DFT results

[DFT-r2SCAN] Cu5Rh (Cmmm): first-shell Rh bond distance (max.) = 2.589 Å